Computed values

Ga3AlAs2Sb2 (space group C2), Pb incorporated on the Ga sublattice (Pb_Ga) (site 2 of 2), 1 of 12 replaced
functional: DFT (PBEsol)
remark: doubtful
substitution energy: 1.31 eV